Simulation summary

Crystal	Space group	Method	Remark	Formation enthalpy [eV atom⁻¹]
MoTe4Ti	P-6m2	DFT (LDA)	doubtful: it includes the strain energy of another functional's geometry	-0.40
Rb2MgZnF6	P4/mmm	PET-MAD-S 1.6+D3(BJ) (machine-learned potential)	-	-3.24
NbO6Sr2Zr	P4/mmm	AM05	doubtful: it includes the strain energy of another functional's geometry	-3.00
Al2NiTi	Pmc21	DFT (LDA)	doubtful: it includes the strain energy of another functional's geometry	-0.35
NiPtSi4Ti2	Pm	PET-OMat-S (machine-learned potential)	-	-0.51
GeIn2S2Te2	Imm2	DFT (LDA)	doubtful: it includes the strain energy of another functional's geometry	-0.24
Co10GdMo2	Immm	PBE+U	-	-0.02
AlF6MnNa	P321	PBE+U	-	-3.41
diiridium trioxide (Ir2O3)	Pnma	DFT-PBE	-	-0.17
Ge3Ru3TaTi2	Amm2	DFT-PBE	-	-0.53
GaIn2Sb3	Imm2	DFT (r2SCAN)	-	-0.23
SbSe4V	P-6m2	DFT (LDA)	doubtful: it includes the strain energy of another functional's geometry	-0.24